First-principles data

* H-terminated Si(001)-(2×1), neutral Te atom on Si's site, 2.36 nm² cell: rev-vdW-DF2//r²SCAN+rVV10 (remark: r2SCAN+rVV10 missed its lab check; includes a rearrangement of the surface) E_seg, 9th → 3rd layer, under a dimer row (negative if favorable) -0.29 eV
* clean Si(001)-(2×1) with a top layer of Sb, neutral Sb atom on Si's site, 2.36 nm² cell: r²SCAN+rVV10 (remark: this method missed its lab check; includes a rearrangement of the surface) E_seg, 9th → 3rd layer, under a dimer row (negative if favorable) 0.14 eV
* clean Si(001)-(2×1), neutral Al atom on Si's site, 2.36 nm² cell: rev-vdW-DF2//r²SCAN+rVV10 (remark: r2SCAN+rVV10 missed its lab check; includes a rearrangement of the surface; may include the trapping of the dopant's carrier) E_seg, 9th → 3rd layer, under a dimer row (negative if favorable) -0.68 eV, segregation energy from the ninth to the fourth atomic layer (under a dimer row), negative if favourable -0.26 eV
* clean strained-Si (001) surface (2×1, +1.5% in-plane strain), neutral Sn atom on Si's site, 2.44 nm² cell: r²SCAN+rVV10 (remark: this method missed its lab check; includes a rearrangement of the surface) E_seg, 9th → 3rd layer, under a dimer row (negative if favorable) -0.09 eV
* clean Si(001)-2×1 capped by two atomic layers of Ge, neutral Al atom on Si's site, 2.36 nm² cell: RPBE//r²SCAN+rVV10 (remark: r2SCAN+rVV10 missed its lab check; includes a rearrangement of the surface) E_seg, 9th → 3rd layer, under a dimer row (negative if favorable) -0.42 eV
* clean Si(001)-(2×1) with a top layer of Sb, neutral Sn atom on Si's site, 2.36 nm² cell: rev-vdW-DF2//r²SCAN+rVV10 (remark: r2SCAN+rVV10 missed its lab check; includes a rearrangement of the surface) E_seg, 9th → 3rd layer, under a dimer row (negative if favorable) 0.14 eV